Experimentally, Mg0.5Zn0.5O (alloy) has a band gap of 4.5 eV (film, metastable solid solution). At the PBEsol+U level, the (100) facet of MgO2Zn (space group P4/nmm, tetragonal) (film thickness 9.0 Å) shows a calculated energy gap of 1.34 eV.